Simulation summary

When an interstitial O atom just below the stepped (10-15) surface of ruthenium (O coverage 4.9 atoms/nm² (5 per cell), most weakly bound atom at its most stable site 2.15–4.3 Å below the surface, the rest staying adsorbed) is calculated with RPBE on rescaled rev-vdW-DF2 geometries (remark: the same calculation in rev-vdW-DF2 missed its lab check on pure metals), the ΔE relative to on-surface O is 3.79 eV.